First-principles data

When an N atom (bonded to 1 Al at 1.83 Å and 3 Ga at 1.94 to 1.96 Å; 1.1 Å into the Al0.25Ga0.75N from the interface at the N face (000-1) of Al0.25Ga0.75N) in a stack of Al2O3 on Al0.25Ga0.75N(0001) is calculated with hybrid DFT (HSE06) (remark: one small model of the interface; the glass has partly ordered), the net charge on N from ground-state IAO population analysis is -0.92 e.
We ran hybrid DFT (HSE06) on an N atom (bonded to 4 Si at 1.83 to 1.95 Å; 5.4 Å from the defect's centre; 0.6 Å into the amorphous Si3N4 from the interface) at a Si vacancy with added 2 H (charge +1; spin moment 1 μB; 3.8 Å into the Si from the interface) in a stack of Si3N4 on (001) silicon (remark: one small model of the interface) and found that its net charge on N from ground-state IAO population analysis is -0.97 e.
When an N atom (bonded to 3 Si at 1.72 to 1.80 Å; 1.1 Å into the amorphous Si3N4 from the interface) in a stack of Si3N4 on GaN(1-100) is calculated with hybrid DFT (HSE06) (remark: one small model of the interface), the net charge on N from ground-state IAO population analysis is -1.13 e.